Calculated properties

According to GGA-PBEsol, LiAg5Sc2Bi4 (C2/m, No. 12) has an energy of mixing from Li3ScBi2 and Ag3ScBi2 in the P-3m1 structure of -11.54 meV/atom.